Computed values

We ran WC on the (11-20) surface of In2Al2PAs3 (space group P3m1) (10.3 Å film) and found that its ionization potential (IP) is 5.1 eV.
We ran GGA-PBEsol on substitutional Hf on the Sb site in SbFeO2F2 (space group C2/c) (1 in 6) and found that its computed largest gap near E_F is 0.632 eV and its computed E_LUMO − E_HOMO is 0.000 eV.
We ran GGA-PBEsol on Zr2AlN (space group C2/m) and found that its computed E_gap is 0.0 eV.
When Ta4Cr3C7 (space group R3) is calculated with HSE, the elastic tensor component C13 is 168.8 GPa, the elastic tensor component C33 is 540.6 GPa, the elastic tensor component C44 is 237.7 GPa, the largest on-site spin moment is 2.564 μB and the ν (Hill average) is 0.206.
We ran rev-vdW-DF2 on a neutral Sc vacancy in Sc2PdCu (space group Fm-3m) (32-atom cell) and found that its mean density of states in a window of roughly ±0.4 eV centred on E_F is 0.743 states/eV per atom.
We ran r²SCAN+rVV10 on substitutional P on the O site (site 2 of 2) in trirutile Ta2VO6 (1 in 24) (remark: not the ground state; doubtful: it includes the strain energy of another functional's geometry) and found that its energy of substitution is 7.0 eV.
When substitutional Ag on the Pd site (site 2 of 4) in YV2Pd9 (space group P4/mmm) (1 in 18) is calculated with r²SCAN (remark: doubtful), the mean density of states in a window of roughly ±0.4 eV centred on E_F is 0.628 states/eV per atom and the spin polarization around the Fermi energy is 52.44 %.
We ran r²SCAN on substitutional Ru on the Ir site in Sr2IrCoSi2 (space group P-4m2) (1 in 4) and found that its energy of substitution is 0.6 eV.
We ran LDA on a neutral Sn vacancy in a sheet of Cu2SnCl6 (36-atom cell, from the pure elements) (remark: doubtful: it includes the strain energy of another functional's geometry) and found that its formation enthalpy is 3.1 eV.
When the (100) surface of CsRbSb2S4 (space group C2) (15.8 Å film) is calculated with GGA-PBEsol, the computed lowest direct band-gap energy E_dir is 1.737 eV.
We ran r²SCAN on a neutral O vacancy (next to 3 Si) in CdGa2SiO6 (space group P-3m1) (40-atom cell, from the pure elements) and found that its formation enthalpy is 6.2 eV.
When the (110) surface of WPt2Cu (space group P4/mmm) (3.9 Å film) is calculated with r²SCAN, the work function φ is 5.1 eV.
When the (11-20) surface of Si4C (space group R-3m) (7.0 Å film) is calculated with MEAM (force field), the surface formation energy is 1.9 J m-2.
We ran r²SCAN on MnZnGa2 (space group P4/mmm) and found that its mean density of states in a window of roughly ±0.4 eV centred on E_F is 0.244 states/eV per atom and its largest on-site spin moment is 3.690 μB.
We ran r²SCAN on Pt4ZnIn2Ga (space group Fmm2) and found that its mean density of states in a window of roughly ±0.4 eV centred on E_F is 0.372 states/eV per atom.
When the (010) surface of MnFe2Co3 (space group Cmmm) (4.0 Å film) is calculated with SOGGA, the work function φ is 4.9 eV.